Computed values

Formula & Space group & System & Theory & Result \\
\hline
B2NP & No. 156 & +3% biaxial strain parallel to (10-10), zero out-of-plane strain & HSE06 & avg. NN distance rNN 1.706 Å; shortest N–neighbor distance in the first coordination shell 1.628 Å; longest N–X distance (X = first-shell neighbor) 1.786 Å \\
Ca2Au2PSb & P3m1 & at 4 GPa & HSE06 & mean atomic volume 22 Å³/atom \\